{"compound": "CoCu7", "space_group": "P21/m", "system": "(010) surface, 6.2 Å film", "method": "HSEsol", "remark": "doubtful: the result may owe much to the strain of another method's geometry", "net moment [μB/atom]": 0.26}
{"compound": "monoclinic Ni2Fe2Zr7Hf5", "space_group": "C2", "method": "DFT-PBEsol", "net moment [μB/atom]": 0.03}
{"compound": "Co2PtPd", "space_group": "P4/mmm", "system": "(110) surface, 7.5 Å film", "method": "DFT (r2SCAN)", "net moment [μB/atom]": 1.22}
{"compound": "zircon-type CrEuO4", "system": "(110)-oriented surface, 10.3 Å thick", "method": "DFT-PBEsol", "net moment [μB/atom]": 1.17}
{"compound": "CdI2-type cobalt(II) bromide", "system": "two-dimensional crystal, 2 ML", "method": "rVV10", "net moment [μB/atom]": 1.00}
{"compound": "monoclinic PtVS4", "space_group": "C2/m", "system": "two-dimensional crystal, 1-layer", "method": "v2-sregTM", "net moment [μB/atom]": 0.17}
{"compound": "rhombohedral Cu2NiPd", "space_group": "R-3m", "system": "(11-20)-oriented surface, 7.8 Å thick", "method": "AM05", "net moment [μB/atom]": 0.10}
{"compound": "tetragonal Zn2AuMn", "space_group": "I-4m2", "system": "(100)-oriented surface, 8.0 Å thick", "method": "hybrid DFT (HSE06)", "net moment [μB/atom]": 1.12}